Simulation summary

wurtzite AlN (P63mc), Ni on Al's site by r2SCAN with HSE06 band edges => (−/2−) level relative to the valence band maximum 4.82 eV, (−/2−) level's depth below the conduction band minimum 0.78 eV